Calculated properties

an isolated pair of neutral Ne and Xe atoms, lowest electronic state found
functional: scalar-relativistic r2SCAN
highest occupied molecular orbital (HOMO) energy at r = 3 Å: -8.47 eV
highest occupied molecular orbital (HOMO) energy at r = 3.25 Å: -8.53 eV

interstitial oxygen in amorphous InGaZnO₄, at a site where it rests at charge 0 as a peroxide ion, with O bonded to Ga at 1.94 Å, Ga at 2.32 Å, and O bonded to Ga at 1.89 Å, Zn at 2.27 Å, Zn at 2.36 Å
functional: r²SCAN
remark: a learned potential made the glass; not checked against measurements, and a related check on crystals missed; the RPA puts such levels lower in energy; one site in one model
(0/-2) level's depth below the conduction band minimum: 0.94 eV

Cl–H bond scission in adsorbed HCl on Ir(111) with a Cl precoverage of 6.8 × 10^14 cm⁻², supercell area of 1.03 nm²
functional: optB88-vdW//rev-vdW-DF2
remark: not checked against measurements; an adsorbed state may be short-lived
ΔE_rxn (species adsorbed separately): -0.84 eV

layered hexagonal AlN alloyed with In (33.3% of the cation sublattice), flat layers imposed, on a wurtzite-phase (0001) template at -3% epitaxial strain, single quasirandom Al₃₂In₁₆N₄₈ supercell
functional: r2SCAN+rVV10
remark: not checked against measurements
cell parameter a: 3.144 Å
unit-cell dimension along the c axis: 5.758 Å

an isolated pair of neutral Ag and Ba atoms, lowest electronic state found, classical scattering by the repulsive part of the potential, Ag striking Ba at rest, by laboratory energy
functional: scalar-relativistic r2SCAN
remark: not checked against measurements
nuclear stopping cross section at 179 eV: 475 eV Å²
nuclear stopping cross section at 536 eV: 936 eV Å²
nuclear stopping cross section at 1785 eV: 1800 eV Å²
nuclear stopping cross section at 5356 eV: 2920 eV Å²

Si_Al at the 180° (101̄0) domain wall in wurtzite AlN, zigzag IDB*, +2% biaxial strain perpendicular to c, q = +1, 93 Å² of wall per defect
functional: r2SCAN on r2SCAN+rVV10 geometries
remark: not checked against measurements; uncorrected for its images' field, which can attract the wall
energy of attraction between the defect and the domain wall (negative if they repel): 0.078 eV
magnitude of ΔE between the domains on either side of the wall: 0.000 eV

gas-phase oxidative insertion of Cu(acac) into H₂ to give CuH₂(acac), acac: acetylacetonate
functional: ωB97X-D3(BJ)
remark: a species has a lower, rearranged form; a species is a high-lying triplet, not what would really form
change in entropy from reactants to products at 298 K and 1 bar: -86.4 J/(mol K)
ZPE contribution to the enthalpy of reaction: 0.0 kJ mol⁻¹

an As dangling bond (backed by one Al, one Ga and one In) near the interface of Al2O3 on As-terminated In0.5Ga0.5As(001), 1.0 Å into the In0.5Ga0.5As from interface 2, the lower As-terminated (001) face of In0.5Ga0.5As against Al2O3, total charge 0, reaction: As• + H2 → As-H + H
functional: r2SCAN + harmonic transition-state theory
remark: one path at one site in one model; the released atom ends up bonded, not free; the end is hardly a minimum; only H's modes are counted, with one too many at the saddle; no tunnelling; not checked against measurements
kH/kD for the reverse reaction at 125 °C: 1.6
kH/kD for the reverse reaction at 400 °C: 1.3

anatase cell of 16 TiO₂ units with Ga occupying 3 of the Ti sites and 1 of the interstitial sites, most stable configuration found, fully relaxed cell, P1 symmetry, ideal anatase axes with a ≤ b
functional: GGA-PBEsol
remark: the same calculation in r2SCAN+rVV10 missed its lab check; the cell is polar, so this may be a frozen ferroelectric's response
frequency of the soft mode polarized along a: 246 cm-1
soft TO mode frequency for E ∥ b: 128 cm-1
c-axis soft-mode frequency: 265 cm-1
proportion of the ionic dielectric response along a arising from the soft phonon: 0.32
fraction of the b-axis ionic permittivity due to the soft mode: 0.11
relative contribution of the soft mode to the lattice dielectric constant along c: 0.15

H atom transfer from adsorbed (CH₃)₃CNH₂ to the Al-terminated Al₃Ta(110) surface, leaving (CH₃)₃CNH*
functional: r2SCAN+rVV10//rev-vdW-DF2
remark: not checked against measurements
ΔE_rxn (species adsorbed separately): -0.06 eV

InSb-I, phosphorus interstitial
functional: HSE
nearest-neighbour P–In distance, charge state +1: 2.46 Å

interstitial H at the interface between SiO₂ and Si₀.₇₅Ge₀.₂₅(001) strained to the Si lattice, amorphous SiO₂ layer, 2.0 Å away from interface 2, bonded to 1 oxygen when the charge is +1 and to 1 hydrogen when it is -1
functional: HISS
remark: one site in one model; shallow levels aren't counted; the defect moves or rebonds away from this site; its depth differs with its charge
stable defect charge at EF − EV = 0, with EV that of Si₀.₇₅Ge₀.₂₅: 1 e
q(EF = E_CBM), Si₀.₇₅Ge₀.₂₅: -1 e

gaseous MeSO3H, name: methanesulfonic acid
functional: ωB97M-V without VV10//ωB97X-D3(BJ)
remark: not checked against measurements
rotationally averaged electronic polarisability in the static limit: 6.54 Å^3

otherwise H-covered Si(001)-2×1 with rebonded SB steps, reaction SiH3CH3(g) → SiH2CH3* + H* (dissociative adsorption) at the two atoms of the upper terrace's last dimer (bare Si and bare Si), 4.73 nm² cell
functional: transition-state theory on rev-vdW-DF2//r2SCAN+rVV10
remark: r2SCAN+rVV10 missed its lab check on barriers
log10 of the rate in s⁻¹ per unoccupied site for gas-phase reactant at 1 Torr crossing the barrier at 400 °C: 1.9
log10 of the rate in s⁻¹ per unoccupied site for gas-phase reactant at 1 Torr crossing the barrier at 600 °C: 1.9
log10 of the rate in s⁻¹ per unoccupied site for gas-phase reactant at 1 Torr crossing the barrier at 800 °C: 1.9
log10 of the rate in s⁻¹ per unoccupied site for gas-phase reactant at 1 Torr crossing the barrier at 1000 °C: 2.0
log₁₀ of the first-order rate constant for reaction from the adsorbed state, in s⁻¹, at 400 °C: 10.3
log₁₀ of the first-order rate constant for reaction from the adsorbed state, in s⁻¹, at 600 °C: 10.6

silanol-terminated SiO₂(101) in the α-cristobalite structure, αOH = 4.9 OH/nm² (single silanols only), reaction O-AlMe2* + H2O + H2O → O-AlMe(OH)* + CH4 + H2O (co-reactant's ligand exchange; following O-H* + AlMe3 → O-AlMe2* + CH4; the grafted Al is bonded to one O and one OH of the surface), 1.63 nm² supercell
functional: r2SCAN+rVV10
minimum possible magnitude of the imaginary frequency at the saddle point: 704 cm-1

HfSiO₄ [I4₁/amd], defect pair of a fluorine-for-oxygen substitution and the hydrogen interstitial, charge 0, atom: F with 1 Si at 2.10 Å, 2 Hf at 2.17 to 2.25 Å and 6 O at 2.35 to 2.72 Å, part of the defect
functional: HSE06 ΔSCF on r2SCAN geometries
remark: such values missed their lab check, which had only other elements
ΔEB(F 1s) relative to F_O (q = +1): -3.10 eV

slab model of the antipolar orthorhombic Pbca Hf₀.₅Zr₀.₅O₂ (100) surface (free-standing, 6 cation layers), uncapped, strained -3% along both in-plane axes, Hf and Zr each occupying every other cation plane, face indexed on a 10.0 × 5.2 × 5.1 Å lattice
functional: HSE06 on r2SCAN+rVV10 geometries
remark: not checked against measurements; it may have no barrier to the lower form; only metastable; the k-mesh can miss a band edge
electron affinity (EA) based on the bulk conduction band edge, averaged over the top and bottom surfaces: 3.20 eV

amorphous gallium zinc oxide with an atomic Ga:Zn ratio of 2:1, Ga atom (neighbours O at 1.87, 1.91, 1.95 and 2.01 Å; nearest metal Ga at 2.81 Å; 1.75 Å from the defect) with the most spin in its sphere at an O vacancy (charge +1; the missing O was bonded to 3 Ga; nearest metals Ga at 1.8 Å, Ga at 1.9 Å, Ga at 2.7 Å, Ga at 3.4 Å and Zn at 3.4 Å)
functional: HSE06 on r2SCAN geometries
remark: a learned potential made the glass; this form is never the stable one in HSE06
s-orbital spin population in the atom's PAW sphere: 0.072 electrons
p component of the local spin magnetization in the PAW sphere: 0.064 electrons
d component of the site-projected spin magnetisation (PAW sphere): 0.011 electrons

a-InGaZnO (In:Ga:Zn = 1:3:2), O atom (bonded to 1 In and 3 Zn at 1.95 to 2.10 Å), quenched structure 1, no defects
functional: LAK on r2SCAN geometries
remark: such values missed their lab check; a learned potential made the glass
C_Q(¹⁷O): 2.94 MHz

S at the Sn site of monolayer SnS in its puckered, phosphorene-type phase (free-standing)
functional: r2SCAN+rVV10 with spin–orbit coupling
remark: the same atoms are lower as another defect; one charge is never the lowest in HSE06 (negative U); such values missed their lab check
(+1/0) level relative to the valence band maximum: -0.04 eV
(+1/0) level's depth below the conduction band minimum: 1.82 eV
(+1/0) transition level referenced to vacuum: -5.00 eV
(0/-1) level relative to the valence band maximum: 0.75 eV
(0/-1) level's depth below the conduction band minimum: 1.04 eV
(0/-1) transition level referenced to vacuum: -4.22 eV

P at the grain boundary of a Σ3 (112)[11̄0] symmetric tilt bicrystal of fcc Cu, dopant on Cu site, 6.39 dopant atoms/nm²
functional: r²SCAN
minimum P-Cu distance: 2.37 Å
minimum P-P distance: 2.53 Å
net atomic charge of the P solute from Bader analysis: -0.49 e
normal expansion relative to the clean grain boundary: 0.15 Å

a-InGaZnO (In:Ga:Zn = 3:1:2), O atom (bonded to 3 In and 1 Zn at 1.98 to 2.23 Å), quenched structure 3, no defects
functional: LAK on r2SCAN geometries
remark: such values missed their lab check; a learned potential made the glass
C_Q(¹⁷O): -1.96 MHz

oxidative attack of H₂O₂ on the Si–Si bond of Si(SiH₃)₂F–SiH₃ (a cluster representing silicon) in water, extra explicit H2O: 3, etchant: 1 mol/L, reaction type: multistep oxidation
functional: LC-ωPBE-D3(BJ)/SMD//B3LYP-D4
remark: this method missed its lab check
ΔG of the reactant complex vs. separated reactants (25 °C): 29.0 kJ mol⁻¹
ΔG(INT) vs. separated reactants (adduct, 25 °C): 48.7 kJ mol⁻¹
Gibbs free energy of TS2 (Si–O formation, Si–Si and O–O cleavage, H transfer) relative to the separated reactants at 25 °C: 87.3 kJ mol⁻¹
ΔG of the product complex vs. separated reactants (25 °C): -486.3 kJ mol⁻¹

Ru(EtCp)(dmpd) adsorbed on Ru(10-15), dmpd: 2,4-dimethylpentadienyl
functional: RPBE//rev-vdW-DF2
remark: the same calculation in rev-vdW-DF2 missed its lab check
adsorption energy E_ads (negative = bound): -1.54 eV
formation energy, ΔE_form, using solid Ru, CH₄ gas and H₂ gas as references: 14.60 eV